DFT results

- rhombohedral In2O3, (0001) face, 4.9 Å thin film: PBE+rVV10L ionization potential 5.65 eV [lab value: In2O3 (Ia-3): ionisation energy 8.15 eV]